DFT results

[LAK] Ga3Al3P2Sb4 (space group P3m1) (remark: doubtful: it includes the strain energy of another functional's geometry): formation energy = -0.26 eV per atom
[PBEsol+SOC] tetragonal Sr4CoAu (space group P4/mmm): calculated band gap = 0.00 eV
[DFT-PBEsol] hexagonal CuAg (space group P6/mmm): bulk modulus = 108 GPa
[DFT (r2SCAN)] rhombohedral Al2CO (space group R-3m): lattice constant a = 3.060 Å, lattice constant c = 29.22 Å, density = 3.447 g/cm³, mean distance to the nearest neighbour = 1.948 Å, shortest distance from O to its first shell of neighbours = 1.886 Å, longest distance from O to its first shell of neighbours = 1.991 Å [experimental value: Al2CO (wurtzite, P63mc): density 3.09 g/cm³ (X-ray density)]
[DFT-PBEsol] tetragonal MgZnGeS4 (space group I-4), uniaxial strain ∥ [110]: +2.4%: volume = 21.4 Å³ per atom
[MS2] Al5Ga (space group Cmmm), on the lattice of Al5Si: density of states within about 0.2 eV of the Fermi level = 0.374 states/eV per atom
[PET-OMAD-S (machine-learned potential)] orthorhombic Al2B3N4P (space group Imm2): formation energy = -0.86 eV per atom
[DFT (LDA)] monoclinic FeNi2Te4 (space group C2/m), +3% equibiaxial strain in (001): density of states within about 0.2 eV of the Fermi level = 0.883 states/eV per atom
[optB88-vdW] trigonal IrNiCu (space group P3m1): formation energy = 0.07 eV per atom
[WC] tetragonal TiNb2N (space group P4/nmm): density of states within about 0.2 eV of the Fermi level = 0.755 states/eV per atom
[hybrid DFT (HSE06)] orthorhombic In4NAs3 (space group Amm2): volume = 24.8 Å³ per atom
[DFT (r2SCAN)] monoclinic Ca3Sn2PbSe6 (space group C2/m): energy of mixing from CaPbSe2 and CaSnSe2 in the P4/mmm structure = 0.798 meV/atom
[PET-MAD-S 1.6 (machine-learned potential)] tetragonal Ra2SeF2 (space group I4/mmm): highest zone-centre vibration of the computed cell = 243.0 cm⁻¹
[hybrid DFT (HSE06)] orthorhombic Al3PAsSb (space group C222_1), P = 3 GPa: calculated smallest direct gap = 1.787 eV
[DFT (r2SCAN)] rhombohedral ordered AlP0.125As0.875 (space group R3m): formation energy = -0.64 eV per atom
[DFT (LDA)] GeSb2Te4 (space group R3m): formation energy = -0.08 eV per atom [experimental value: GeSb2Te4 (phase not stated): formation enthalpy -92 kJ/mol]
[B1WC] MgHgZn2Te4 (space group I-42m): calculated smallest direct gap = 1.720 eV
[MACE-MPA-0 (machine-learned potential)] cubic LiHfPtIn (space group F-43m): formation energy = -0.72 eV per atom
[r2SCAN+rVV10] orthorhombic CrAu5 (space group Cmmm), -2.25% equibiaxial strain in (001): density of states within about 0.4 eV of the Fermi level = 0.324 states/eV per atom, largest spin moment on one atom = 3.923 μB
[r2SCAN+SOC] trigonal Ag3CuAl2 (space group P3m1): density of states within about 0.2 eV of the Fermi level = 0.249 states/eV per atom
[SevenNet-0 (machine-learned potential)] Sr5S4Se (space group C2/m): formation energy = -2.13 eV per atom
[rev-vdW-DF2] trigonal SiSbH (space group P3m1): elastic constant C13 = 5.83 GPa, elastic constant C33 = 15.49 GPa, elastic constant C44 = 7.29 GPa, Poisson's ratio (Hill average) = 0.200
[evGW0@r2SCAN] Cs2Cd2BrCl5 (space group Cm), on the lattice of Cs2Pb2BrCl5: calculated band gap = 5.17 eV
[PET-OMAD-S (machine-learned potential)] AgIn3As2Te2 (space group P-4m2) (remark: without LO-TO splitting): highest zone-center phonon frequency = 206 cm⁻¹
[SevenNet-0 (machine-learned potential)] Fe3Ge (space group Pm-3m), -2% uniaxial strain along [111] (remark: without LO-TO splitting): highest zone-center phonon frequency = 224 cm⁻¹
[hybrid DFT (HSE06)] tetragonal ordered Ga0.2Al0.8P0.4As0.6 (space group I-4m2), uniaxial strain ∥ [110]: -1.5%: calculated band gap = 2.00 eV
[DFT (r2SCAN)] tetragonal PtCuGa4 (space group P4/mmm): formation energy = -0.37 eV per atom
[DFT (LDA)] D0a TiCu3, uniaxial strain ∥ [100]: -1%: calculated band gap = 0.00 eV
[hybrid DFT (HSE06)] orthorhombic ordered WIn0.5Ga0.5O4 (space group Imm2) (remark: doubtful: the run may have ended in a false, metastable or unconverged electronic or spin state): calculated band gap = 0.00 eV
[PET-OMAD-S (machine-learned potential)] orthorhombic Ti2N2O (space group Cmc2_1): lowest optical phonon at the zone centre (negative if imaginary) = 125.0 cm⁻¹, mean lattice thermal conductivity at 300 K = 8.107 W/(m K), mean lattice thermal conductivity at 300 K with a single isotope of each element = 8.143 W/(m K)
[DFT (r2SCAN)] tetragonal ZnGa2Te4 (space group P-42m) (remark: without LO-TO splitting): highest zone-center phonon frequency = 228 cm⁻¹
[PET-OMat-S (machine-learned potential)] tetragonal Zr4NiCu3 (space group P4/mmm): volume = 17.1 Å³ per atom